Computed values

Task: estimate the DFT (r2SCAN) result for potassium aluminate (KAlO₂) (C2).
Answer: static permittivity 6.6

Task: estimate the DFT (PBEsol) result for NbSbP2O10 (P4mm) (-1.6% biaxial strain in the (001) plane).
Answer: static permittivity 11.6

Task: estimate the r2SCAN+D3(BJ) result for K₂TiTeO₆ (Fm3̄m).
Answer: static permittivity 34.3

Task: estimate the DFT (r2SCAN) result for NaCa2InBr6 (R3).
Answer: static permittivity 9.3